We ran ωB97M-V/SMD//B3LYP-D4 with no outer waters on Ag(C₂O₄)(H₂O)₂⁻ (aq) (roughly tetrahedral, singlet, ligand bound by 2 carboxyl O; ligand, in any protonation state: oxalate) and found that its lowest silver–carboxyl oxygen Wiberg bond order is 0.11, its largest silver–carboxyl oxygen Wiberg bond order is 0.12, its smallest Wiberg bond order among the Ag–OH2 bonds is 0.06 and its maximum Ag–OH₂ Wiberg bond index is 0.13.